Crystal, Symmetry, Case, Method, Remark, Result, lab value
orthorhombic Hf2VTiN4, Cmmm, -, PBE, -, formation energy per atom -1.53 eV per atom, -
TiTa2NbO8, Immm, at 6 GPa, LDA, -, calculated bandgap energy 0.00 eV, -
Sr4WFe3O12, P4/mmm, -, PBE, doubtful: it includes the strain energy of another functional's geometry, formation energy per atom -2.20 eV per atom, -
A15 V3Sn, Pm-3n, -, PBE, -, unit-cell parameter a 4.966 Å; crystallographic density Dx 7.364 g cm⁻³; mean nearest-neighbour distance 2.556 Å, a = 4.94 Å (cubic)
WNbTe4, -, nanosheet, PBEsol, -, work function Φ 4.80 eV, -
monoclinic NaLiNi2O4, C2/m, biaxially strained by -1% in the (001) plane, PBE, -, maximum local spin moment 0.709 Bohr magnetons; energy relative to the unstrained structure 1.498 meV per atom; average in-plane stress (tensile positive) -2.463 GPa, -
trigonal Sn4S7Se, P3m1, uniaxially strained by +4.5% along [0001], PBE+D3(BJ), -, electron effective mass 0.39 m₀, -
orthorhombic PtPd3Ni2Si3, Amm2, uniaxially strained by +1% along [100], PBEsol, -, calculated bandgap energy 0.00 eV, -